Computed values

GGA-PBEsol gives Li2PtSb (F-43m) (wavelength: 800, thickness: 10) a contrast of the reflectance between polarisations at 800 nm of 0 points.